DFT results

m-ZrO₂, iridium substitutional on zirconium (IrZr), charge -3, atom: Zr with 7 O at 2.09 to 2.29 Å and 1 Ir at 2.68 Å, 2.7 Å from the defect by PBEsol ΔSCF on r2SCAN geometries (remark: such values missed their lab check, which had only other elements) → binding-energy shift of the Zr 3d photoemission peak from its position in the defect-free material -1.13 eV
vapor-phase ligand metathesis of InCl₃ with GeH₄ giving InHCl₂ and GeH₃Cl by ωB97M-V//ωB97X-D3(BJ) → Eckart tunneling correction factor for the highest transition state at 100 °C 1.1, Eckart tunneling correction factor for the highest transition state at 200 °C 1.1, Eckart tunneling correction factor for the highest transition state at 300 °C 1, Eckart tunneling correction factor for the highest transition state at 400 °C 1
monoclinic CoGe by DFT-r2SCAN (remark: not checked against measurements) → λ 0.275, a-axis (xx) transport e-ph coupling constant λ_tr 0.280, λ_tr along b (yy) 0.245, zz component of the transport electron-phonon coupling constant λ_tr 0.335, ω_log 18.0 meV
a-In–Ga–Zn–O with cation ratio In:Ga:Zn = 1:2:1, O atom (bonded to 1 In, 1 Ga and 1 Zn; 3.16 Å from the defect) at interstitial H (charge -1; as H on metal; nearest metals Zn at 1.6 Å, Zn at 1.8 Å, Zn at 2.9 Å, In at 3.3 Å and Ga at 3.5 Å) by DFT-r2SCAN (remark: such values missed their lab check; a learned potential made the glass; usually not the lowest form at this charge; includes a lasting rearrangement of the glass) → ¹⁷O NMR quadrupolar coupling parameter C_Q 5.45 MHz, asymmetry parameter of the nuclear quadrupole interaction 0.35
SrF2 in Fm-3m, fluorite-type structure, in shear on (001) along [110], other stresses relaxed by DFT-r2SCAN (remark: not checked against measurements; approximate; only a few wavevectors were tested) → ideal strength (true stress, limited by phonon instability) 5.89 GPa, engineering shear strain at the onset of instability 21.8 %
zinc-blende BN, magnesium–carbon complex (MgB–CB), charge -1, spin 1/2, about C1 symmetry, nucleus: Mg with 4 N at 1.82 to 1.84 Å, part of the defect, 2.61 Å from the atom with the most spin by DFT-HSE06 (remark: this charge is never the stable one) → magnesium-25 quadrupole coupling constant eQV_zz/h -4.48 MHz, nuclear quadrupole coupling asymmetry η 0.20, net unpaired spin inside the atomic Voronoi polyhedron 0.005 electrons, N_s↑ − N_s↓ in the atom's PAW sphere 0.001 electrons, p-projected spin magnetization within the atom's PAW sphere 0.002 electrons, d-orbital spin population in the atom's PAW sphere 0.001 electrons
interstitial H near the interfaces of ZrO₂ over SiO₂ on Si(001), 0.7 Å into the amorphous SiO2 from interface 2, the first interface of SiO2 with ZrO2, bonded to 1 O at charge +1, bonded to 1 Zr at charge -1 by DFT-HSE06 (remark: one site in one model; one charge is only metastable; the H stays a proton, with its electrons on the stack's own atoms; its depth differs with its charge; this method missed its lab check; includes rebonding) → ΔQ = (Σ m_i ΔR_i²)^½ between charge states 0 and -1 13.2 amu^½ Å
elementary reaction Al(CH₃)₃I(ads) + ZrI₃(ads) → Al(CH₃)₂I(ads) + Zr(CH₃)I₃(ads) on the Al-terminated (110) surface of ZrAl₃ (D0_23) by harmonic transition-state theory on optB88-vdW//rev-vdW-DF2 (remark: the same calculation in rev-vdW-DF2 missed its lab check on barriers; an adsorbate has partly split; the saddle is only one stage's, and another may be higher; the barrier may be too low, as DFT didn't follow the whole path; DFT didn't follow the whole path) → log10 of the forward rate constant in site⁻¹ s⁻¹ at 200 °C and unit coverages 7.5, log10 of the forward rate constant in site⁻¹ s⁻¹ at 300 °C and unit coverages 8.1, log10 of the forward rate constant in site⁻¹ s⁻¹ at 400 °C and unit coverages 8.5
the reaction NH3* + F* → NH2* + HF* on Ru(0001) precovered with 11.8 F per nm², 1.02 nm² cell by harmonic transition-state theory on r2SCAN+rVV10//rev-vdW-DF2 (remark: the same calculation in rev-vdW-DF2 missed its lab check on clean surfaces' barriers; an adsorbed state may be short-lived) → log10 of the backward rate constant in site⁻¹ s⁻¹ at 300 °C and unit coverages 2.8
Hf₀.₅Zr₀.₅O₂:Lu (Pca2₁, 6.25% cation-site substitution, 1.56% of O sites vacant for charge balance), (111) film at +2% biaxial strain, one quasi-random Hf15Zr15Lu2O63 cell, uniform polarization reversal through the tetragonal structure by DFT-PBEsol (remark: the same calculation in r2SCAN+rVV10 missed its lab check; real films switch at far lower fields) → intrinsic E_c from the steepest slope of the path (forward) 7.4 MV/cm, E_c (intrinsic, max. path slope, backward) 7.2 MV/cm
cubic ZnS, phosphorus substitutional on sulfur (PS), net spin 1 μB at charge +2 and 0 μB at charge +1 by DFT-HSE06 (remark: one charge is never the lowest (negative U); from an extrapolated curve; such barriers missed their lab check, and real ones can be far lower) → hole capture barrier from Marcus theory (initial charge state +1) 0.14 eV
amorphous gallium zinc oxide with an atomic Ga:Zn ratio of 1:2, Zn atom (with a share of the trapped electrons; neighbours O at 1.93, 2.02 and 2.17 Å; nearest metal Zn at 2.43 Å; 1.61 Å from the defect) at an O vacancy with one H 2.6 Å away (charge -1; as H on metal; the missing O was bonded to 4 Zn; the metals nearest to the vacant site are Zn at 1.5 Å, Zn at 1.6 Å, Zn at 1.8 Å, Zn at 2.1 Å and Zn at 3.5 Å) by r2SCAN ΔSCF (remark: not checked against measurements; a learned potential made the glass; metals trap two of the electrons, and in HSE06 such forms are almost never as stable as charge +1; without the cell's charged background, about 0.2 eV higher per unit of positive charge) → Zn 2p core-level shift (CLS) from the mean Zn binding energy in the pristine film -0.17 eV
Mn diffusion along the coincidence interface of Cu(111) with N-terminated wurtzite AlN(000-1), matched at 13:9 surface cells, rotated by 13.9°, AlN strained by -2.2% and -2.2% by DFT-r2SCAN (remark: this method missed its lab check; an idealized interface; may depend on the cell's width; the cell's two interfaces act on each other across the thin layer) → relative energy of the Mn interstitial or interstitialcy, referenced to the most stable Mn state there 0.32 eV
Ge(111) with a monolayer of H (one on each outermost Ge atom), etch step Cl2(g) → Cl (on a further Ge) + Cl (on a further Ge), with the surface's Ge-Ge and Ge-Ge parted, and Ge-H formed (the first reaction of Cl2 near the Ge-Ge back bond of (*Ge)GeCl3; once the site has reacted with 2 HCl), 1.25 nm² cell by RPBE//r2SCAN+rVV10 (remark: not checked against measurements) → pre-reaction adsorption energy (negative = favorable) 0.28 eV, ΔE (separated reactants → product) -0.28 eV
hydroxylated h-La₂O₃(0001) with 10.0 OH nm⁻², surface O atom (bonded to H and 2 La, and to Zr of the adsorbate; 0.1 Å above the adsorbate-free surface's top heavy atom) beside the adsorbed product of the step O-H* + Zr(NMe2)4 → O-Zr(NMe2)3* + HNMe2, coverage 0.83 per nm² by r2SCAN ΔSCF on r2SCAN+rVV10 geometries (remark: its lab check passed, but had no case like this; one of several forms of this termination; the surface is metastable, as it has a lower form; the substrate's O line converged slowly; the product may have lower forms) → O 1s core-level shift excluding final-state screening, relative to the same line of the substrate 1.39 eV
Ti₃SiC₂ in P6₃/mmc, scandium diffusion via vacancies, on Si's site, paired with a vacancy of Si by RPBE on r2SCAN geometries (remark: the same calculation in r2SCAN missed its lab check) → E_a for diffusion at constant c_v 0.95 eV
layer of (001)-oriented m-HfO₂ with an amorphous SiO₂ underlayer, O vacancy (charge +2; 0.6 Å into the amorphous SiO2 from the interface; nearest its centre are O at 1.6 Å, Si at 1.8 Å and O at 1.9 Å) in a stack by PBEsol on HSE06 geometries (remark: atoms' shifts narrowly missed their lab check; one small model of the interface; atoms move off their sites) → O 1s ΔBE due to the defect (initial state, single atom, r = 2.5 Å from the defect centre) 0.68 eV, O 1s ΔBE due to the defect (initial state, single atom, r = 2.6 Å from the defect centre) 0.79 eV, O 1s ΔBE due to the defect (initial state, single atom, r = 2.7 Å from the defect centre) 0.97 eV, O 1s ΔBE due to the defect (initial state, single atom, r = 2.8 Å from the defect centre) 0.92 eV, defect-induced O 1s XPS binding energy shift in the initial-state approximation for the one atom of the lower-valued of 2 types located 3.1 Å from the center of the defect 0.65 eV, initial-state O 1s core-level shift (CLS) in binding energy due to the defect for a single atom at 3.1 Å from its centre (higher in value of 2 inequivalent sites there) 0.85 eV
a-In–Ga–Zn–O with cation ratio In:Ga:Zn = 5:1:3, In atom (with a share of the trapped electrons; neighbours O at 2.16, 2.24, 2.28, 2.31 and 2.34 Å; nearest metal In at 3.15 Å; 1.87 Å from the defect) at an O vacancy (charge 0; the missing O was bonded to 4 In; nearest metals In at 1.8 Å, In at 1.9 Å, In at 1.9 Å, In at 3.6 Å and In at 3.7 Å) by DFT-r2SCAN (remark: not checked against measurements; a learned potential made the glass; with the core hole its sign may differ) → initial-state contribution to the In 1s binding energy shift from the average over In atoms in the defect-free film 0.44 eV, ΔE_B(In 1s, initial state) with respect to the same site in the defect-free cell 0.51 eV
Ir in Fm-3m, solute Mo on the (111) surface, unreconstructed, with the B step (close-packed, with a triangular microfacet), on the vicinal (332) surface with terraces 12.5 Å wide, one Mo per 8.1 Å of step, with Mo in place of a step-edge Ir atom by r2SCAN+rVV10 on rescaled PBEsol geometries → atomic magnetic moment of molybdenum 0.0 Bohr magnetons
β-Si3N4(0001) with 6.0 NH2 and 6.0 NH per nm², band of the symmetric N-H stretch of weakly hydrogen-bonded NH2 bonded to Hf and Si (the lower in wavenumber of 2 such; one mode per cell) at the reacting site after the step N-HfCl2(NH2)* + NH3 → N-HfCl(NH2)2* + HCl (earlier: HfCl4 binds at N-H and loses Cl as HCl, then NH3 replaces the grafted group's Cl with NH2, releasing HCl), 1.5 nm² cell by r2SCAN+rVV10 (remark: not checked against measurements; the product may have lower forms) → IR band intensity per simulation cell (electric field along the surface normal) 25 km/mol
amorphous-phase In₂O₃, O atom (of those within 4 Å) whose 1s level changes most at an O vacancy (charge +2) by LAK on r2SCAN geometries (remark: such values missed their lab check; a learned potential made the glass; some sites aren't minima in HSE06; some sites include a lasting rearrangement of the glass) → unsigned ¹⁷O QCC (C_Q), avg. of 29 sites 3.53 MHz, ¹⁷O C_Q magnitude (min of 29 sites) 0.52 MHz, largest absolute ¹⁷O quadrupole coupling constant C_Q among 29 sites 6.02 MHz, 1σ scatter of absolute ¹⁷O C_Q values over 29 sites 1.50 MHz, mean abs(C_Q) of ¹⁷O over 17 sites coordinated by 3 In 4.42 MHz, mean abs(C_Q) of ¹⁷O over 11 sites coordinated by 4 In 2.27 MHz
clean cobalt (0001) surface, ordered monolayer of the alkyne C8H6 (R-C≡CH → RCC* + ½ H2, R = phenyl), 3.81 molecules per nm², 2 per cell by rev-vdW-DF2 → mean count of surface attachment bonds 6 per molecule, average adsorbate–substrate bond length d(C–Co) 2.00 Å
amorphous indium gallium oxide with an atomic In:Ga ratio of 3:1, O atom (bonded to 4 In; 3.83 Å from the defect) at interstitial H (charge -1; as a hydroxyl; nearest metals Ga at 2.3 Å, In at 2.4 Å, Ga at 2.6 Å, In at 2.6 Å and In at 3.4 Å) by LAK on r2SCAN geometries (remark: such values missed their lab check; a learned potential made the glass; it may ionize in a larger cell; metals trap two of the electrons, and in HSE06 such forms are almost never as stable as charge +1) → ¹⁷O NMR quadrupolar coupling parameter C_Q 1.69 MHz
Al replacing Si near the interface of SiO₂ on the polar Al₀.₂₅Ga₀.₇₅N surfaces, 5.7 Å into the amorphous SiO2 from interface 2, the N face, (000-1), of Al0.25Ga0.75N against SiO2, at a site bonded to 4 O by TASK (remark: one site in one model; shallow levels aren't counted) → preferred charge state in the p-type limit (Fermi level at the Al₀.₂₅Ga₀.₇₅N VBM) 0.00 e, charge state with the lowest formation energy for E_F at the CBM of Al₀.₂₅Ga₀.₇₅N -1 e
a-In–Ga–Zn–O with cation ratio In:Ga:Zn = 1:3:6, O atom (bonded to 1 In and 2 Zn; to 1 In and 3 Zn without the defect; 3.42 Å from the defect) at an O vacancy with one H 2.4 Å away (charge -1; as H on metal; the missing O was bonded to 2 In, 1 Ga and 1 Zn; the metals nearest to the vacant site are In at 1.7 Å, Ga at 1.9 Å, Zn at 2.3 Å, In at 2.6 Å and Zn at 3.4 Å) by LAK on r2SCAN geometries (remark: such values missed their lab check; a learned potential made the glass; it may ionize in a larger cell; metals trap two of the electrons, and in HSE06 such forms are almost never as stable as charge +1) → ¹⁷O NMR quadrupolar coupling parameter C_Q 4.26 MHz
amorphous indium zinc oxide with an atomic In:Zn ratio of 1:2, O atom (bonded to 1 In and 3 Zn; 3.85 Å from the defect) at an O vacancy holding one H (charge -1; as H on metal; the missing O was bonded to 2 In and 2 Zn; nearest metals In at 1.9 Å, Zn at 2.1 Å, Zn at 2.1 Å, In at 2.2 Å and Zn at 3.5 Å) by DFT-r2SCAN (remark: such values missed their lab check; a learned potential made the glass; it may ionize in a larger cell; metals trap two of the electrons, and in HSE06 such forms are almost never as stable as charge +1) → ¹⁷O NMR quadrupolar coupling parameter C_Q -0.88 MHz, asymmetry parameter of the nuclear quadrupole interaction 0.57
HfZrO₄ in Pc, aluminum–aluminum complex (AlZr–AlHf), polar orthorhombic phase, Hf and Zr in alternate (001) planes, charge -1, spin 1/2, about C1 symmetry, nucleus: Hf with 7 O at 2.00 to 2.42 Å, 2.42 Å from the atom with the most spin by r2SCAN on HSE06 geometries (remark: this charge is never the stable one) → net unpaired spin inside the atomic Voronoi polyhedron -0.008 electrons
gas-phase metathesis InCl₃ + Al(N(CH₃)₂)3 → In(N(CH₃)₂)Cl₂ + Al(N(CH₃)₂)2Cl by collision-limit rate theory on r2SCAN-D4//ωB97X-D3(BJ) (remark: not checked against measurements; no saddle was found, and the real rate may be far lower; the pair may be trapped as a complex) → upper bound on log10 k_HPL at 100 °C (k in cm³/molecule/s) -9.7, upper bound on log10 k_HPL at 200 °C (k in cm³/molecule/s) -9.7, upper bound on log10 k_HPL at 300 °C (k in cm³/molecule/s) -9.6, upper bound on log10 k_HPL at 400 °C (k in cm³/molecule/s) -9.6
the gas-phase abstraction SiH2I2 + F → SiHI2 + HF by r2SCAN-D4//ωB97X-D3(BJ) → enthalpy of reaction at 298 K -210.8 kJ/mol
wurtzite ZnO, chromium substitutional on zinc (CrZn), charge +1, 3 unpaired electrons, no free-carrier scattering, 1e20 defects/cm³ by HSE06 (partly with r2SCAN force constants) + T-matrix and Boltzmann transport (remark: the same calculation in r2SCAN missed its lab check on dopants that give free carriers; the defect's scattering is probably a little low; leaves out scattering by the defect's spin or reorientation) → phonon thermal conductivity normal to the c-axis at room temperature 36.5 W/(m K), lattice thermal conductivity along the c axis at room temperature 40.2 W/(m K)
hydroxylated rutile SnO2(110), with 4.7 terminal OH and 4.7 bridging OH per nm², reaction O-H* + O-SnBr3* → (O)2SnBr2* + HBr (later ligand exchange; following O-H* + SnBr4 → O-SnBr3* + HBr; the grafted Sn is bonded to one O and one OH of the surface), 1.29 nm² cell by transition-state theory on HSE06-D3(BJ)//r2SCAN+rVV10 (remark: r2SCAN+rVV10 missed its lab check on barriers; sensitive to the slab's thickness; the products lie above the transition state) → log10 k (k in s⁻¹) at 100 °C -0.8, log10 k (k in s⁻¹) at 200 °C 2.2, log10 k (k in s⁻¹) at 300 °C 4.2, log10 k (k in s⁻¹) at 400 °C 5.7
gas-phase ion-pair formation e⁻ + Bi(NMe2) → Bi⁻ + NMe2⁺ (rearranged) + e⁻ by ωB97M-V//ωB97X-D3(BJ) (remark: not checked against measurements; a ground state's spin is unsure) → thermodynamic threshold energy at 0 K 6.17 eV